Q: What does PBEsol give for a (010)-oriented surface of NbW3Mo6 (P21/m) (4.4 Å slab)?
A: The electronic density of states near the Fermi level (within about 0.2 eV) is 1.074 states/eV per atom.

Task: estimate the LDA result for MgZr2Au3 (P4/mmm).
Answer: electronic density of states near the Fermi level (within about 0.2 eV) 0.764 states/eV per atom

Q: What does HSEsol give for Sc4Ru3Ga (R-3m)?
A: The electronic density of states near the Fermi level (within about 0.2 eV) is 0.442 states/eV per atom.

Task: estimate the PBEsol result for a thin (100)-oriented layer of Y2Pd2In (thickness ~8 Å, Ge replacing the outermost Pd atoms).
Answer: electronic density of states near the Fermi level (within about 0.2 eV) 0.601 states/eV per atom

Task: estimate the PBEsol result for a (100)-oriented surface of Bi2CuO4 (I4/mmm) (5.9 Å slab).
Answer: electronic density of states near the Fermi level (within about 0.2 eV) 0.341 states/eV per atom

Task: estimate the TASK result for the (10-10) surface of MgLaAu2Zn2 (P-3m1) (15.5 Å film).
Answer: electronic density of states near the Fermi level (within about 0.2 eV) 0.528 states/eV per atom

Q: What does r²SCAN give for SrAu2Zn2 (I4/mmm)?
A: The electronic density of states near the Fermi level (within about 0.2 eV) is 0.397 states/eV per atom.

Q: What does r²SCAN give for HfAgZn (P-62m)?
A: The electronic density of states near the Fermi level (within about 0.2 eV) is 0.500 states/eV per atom, the Voigt–Reuss–Hill shear modulus is 42.69 GPa, the Hill Young's modulus EH is 114.3 GPa, the elastic modulus C11 is 196.3 GPa, the elastic modulus C12 is 78.82 GPa and the elastic modulus C13 is 101.6 GPa.

Q: What does LDA give for the (10-10) surface of UPdIn (P-62m) (6.2 Å film)?
A: The electronic density of states near the Fermi level (within about 0.2 eV) is 3.021 states/eV per atom, the spin polarization near the Fermi level is 73.08 % and the largest on-site spin moment is 2.297 Bohr magnetons.

Task: estimate the HISS+SOC result for a (100)-oriented surface of HfRuPtSi2 (I-4m2) (5.9 Å slab).
Answer: electronic density of states near the Fermi level (within about 0.2 eV) 0.355 states/eV per atom

Q: What does BEEF-vdW give for a (10-10)-oriented surface of Zr3IrGa5 (P-62m) (17.2 Å slab)?
A: The electronic density of states near the Fermi level (within about 0.2 eV) is 0.352 states/eV per atom.

Task: estimate the r²SCAN result for a thin (001)-oriented layer of TaSn (thickness ~11 Å, Pb replacing the outermost Sn atoms).
Answer: electronic density of states near the Fermi level (within about 0.2 eV) 0.438 states/eV per atom

Task: estimate the PBEsol result for the (001) surface of Ta3Au2 (I4/mmm) (22.8 Å film).
Answer: electronic density of states near the Fermi level (within about 0.2 eV) 0.719 states/eV per atom

Task: estimate the r²SCAN result for a thin (11-20)-oriented layer of IrRhZn4Si2 (thickness ~8 Å, Ru replacing the outermost Ir atoms).
Answer: electronic density of states near the Fermi level (within about 0.2 eV) 0.478 states/eV per atom

Task: estimate the optPBE-vdW result for Mg2LaZn2Sn2 (R-3m).
Answer: electronic density of states near the Fermi level (within about 0.2 eV) 0.300 states/eV per atom

Q: What does HSE06 give for a (0001)-oriented surface of CuZnAs (P-3m1) (7.2 Å slab)?
A: The electronic density of states near the Fermi level (within about 0.2 eV) is 0.336 states/eV per atom.